1. InGaZnO4 [P2/m], Tc on Ga's site, Ga and Zn ordered in rows, charge 0, spin 2, about Cs symmetry, nucleus: Tc with 5 O at 2.00 to 2.20 Å, part of the defect and with the most spin: HSE (remark: transition-metal guests' couplings missed their lab check; the orbital term is left out, and may be large) principal ⁹⁹Tc hyperfine value (smallest in size) -190 MHz, principal ⁹⁹Tc hyperfine value (middle in size) -228 MHz, principal ⁹⁹Tc hyperfine value (largest in size) -293 MHz, core-polarization part of the isotropic ⁹⁹Tc hyperfine coupling -72.9 MHz